{"compound": "gaseous Ti(vinyl)4", "system": "name: tetravinyltitanium", "method": "binary-encounter-Bethe (BEB) theory on G0W0 levels//ωB97X-D3(BJ)", "remark": "not checked against measurements", "total cross section for ionization by electron impact at 10 eV [Å²]": 0.173, "total cross section for ionization by electron impact at 12 eV [Å²]": 2.12, "total cross section for ionization by electron impact at 15 eV [Å²]": 5.32, "total cross section for ionization by electron impact at 20 eV [Å²]": 11.1, "total cross section for ionization by electron impact at 30 eV [Å²]": 19.2, "total cross section for ionization by electron impact at 50 eV [Å²]": 25.2}
{"compound": "gaseous TeH(NEt2)", "system": "name: (diethylamido)hydridotellurium", "method": "binary-encounter-Bethe (BEB) theory on G0W0 levels//ωB97X-D3(BJ)", "remark": "not checked against measurements", "total cross section for ionization by electron impact at 10 eV [Å²]": 0.827, "total cross section for ionization by electron impact at 12 eV [Å²]": 1.89, "total cross section for ionization by electron impact at 15 eV [Å²]": 4.29, "total cross section for ionization by electron impact at 20 eV [Å²]": 8.88, "total cross section for ionization by electron impact at 30 eV [Å²]": 15.2, "total cross section for ionization by electron impact at 50 eV [Å²]": 19.7}
{"compound": "gaseous GeH3(SH)", "system": "name: (sulfanyl)germane", "method": "binary-encounter-Bethe (BEB) theory on G0W0 levels//ωB97X-D3(BJ)", "remark": "not checked against measurements", "total cross section for ionization by electron impact at 10 eV [Å²]": 0.0267, "total cross section for ionization by electron impact at 12 eV [Å²]": 0.451, "total cross section for ionization by electron impact at 15 eV [Å²]": 1.85, "total cross section for ionization by electron impact at 20 eV [Å²]": 4.25, "total cross section for ionization by electron impact at 30 eV [Å²]": 7.27, "total cross section for ionization by electron impact at 50 eV [Å²]": 9.07}
{"compound": "gaseous MoCl5(NMe3)", "system": "name: pentachloro(trimethylamine)molybdenum", "method": "binary-encounter-Bethe (BEB) theory on G0W0 levels//ωB97X-D3(BJ)", "remark": "not checked against measurements", "total cross section for ionization by electron impact at 10 eV [Å²]": 0.0629, "total cross section for ionization by electron impact at 12 eV [Å²]": 1.16, "total cross section for ionization by electron impact at 15 eV [Å²]": 5.28, "total cross section for ionization by electron impact at 20 eV [Å²]": 13.4, "total cross section for ionization by electron impact at 30 eV [Å²]": 24.4, "total cross section for ionization by electron impact at 50 eV [Å²]": 32.9}